DFT results

## Cr2AlC MAX phase (P63/mmc)
PBEsol results
density: 5.51 g/cm³
energy above competing phases: -48 meV/atom
states at Fermi level: 0.73 per eV per atom
experimental value: density = 5.24 g/cm³ (theoretical (X-ray) density)

## Pt3P7 (Pc)
r2SCAN+rVV10 results
density: 8.24 g/cm³
energy above competing phases: 20 meV/atom
cohesive energy: 5.02 eV/atom

## PmUSn3 (Pmma)
r2SCAN results
density: 8.87 g/cm³
energy above competing phases: -5 meV/atom
states at Fermi level: 0.50 per eV per atom

## Al3IrMo (P213, no. 198)
r2SCAN results
density: 7.94 g/cm³
energy above competing phases: 343 meV/atom
cohesive energy: 5.02 eV/atom
states at Fermi level: 0.34 per eV per atom